{"compound": "(21-32) twin grain boundary in hcp zirconium", "method": "DFT-r2SCAN", "d_min(Zr-Zr) [Å]": 2.87}